compound, system, method, remark, change in the same atom's Si 2p binding energy on introducing the defect [eV]
SiO₂/4H-SiC(11-20), Si atom (bonded to 1 O at 1.82 Å and 3 C at 1.85 to 1.86 Å; 1.9 Å from the defect's centre; 2.3 Å into the 4H-SiC from the interface) at a C vacancy (charge 0; 2.2 Å into the 4H-SiC from the interface) in a stack, HSE06 ΔSCF, atoms' shifts narrowly missed their lab check; one small model of the interface; atoms move off their sites; the frozen core made Si's shifts 12% too large in test molecules, 1.10